First-principles data

According to PBE0, Li2AlGaSe4 in Pc has a computed Eg of 4.14 eV. At the r2SCAN level, the (11-20) surface of Ge9C in R3m (5.8 Å film) shows a mean NN distance of 2.286 Å, a slab thickness between the outermost nuclei of 4.861 Å and a shortest interatomic distance of 1.530 Å. According to mTASK, Ga3Al2PAs4 in P1 has a computed largest spacing between adjacent energy levels near the Fermi level of 2.429 eV and a computed energy gap between occupied and unoccupied states of 2.429 eV. At the r2SCAN level, a neutral vacant C site (next to 4 Hf and 2 Ti) in HfTi4C5 in I4/mmm (relative to the pure elements, supercell of 50 atoms) shows a formation energy E_f of 0.88 eV. According to MS1, LaBiTe(100) in Pnma (8.0 Å slab) has a WF of 4.46 eV. At the PBEsol level, Ga2Al2PSb3(010) in Cm (6.3 Å slab) shows an EA of 4.77 eV. According to PET-OMAD-S (machine-learned potential), Zr substituting for Hf in HfNb3V2N6 in P3m1 (1 in 4) has an energy of substitution of -0.05 eV. At the HSE06+D3(BJ) level, an ultrathin sheet of Ca2FeO3Br in P4/nmm (1-layer-thick film) (remark: not the ground state) shows a largest local spin magnetic moment μ_spin of 4.028 μ_B. According to PBEsol, RbBiF6(11-20) in R-3 (15.7 Å slab) has a surface energy σ of 0.07 J/m2. According to r2SCAN, a neutral Kr interstitial defect in SrLu2O4 in Cmcm (relative to the pure elements, supercell of 28 atoms) (remark: doubtful) has a formation energy E_f of 7.47 eV. At the HSE06 level, Co4BC in Fdd2 shows a computed Eg of 0.00 eV. According to PBEsol, Pd7SiAl8 in Cmmm (middle impurity pair) has a density of states within about 0.4 eV of the Fermi energy of 0.273 states/eV per atom.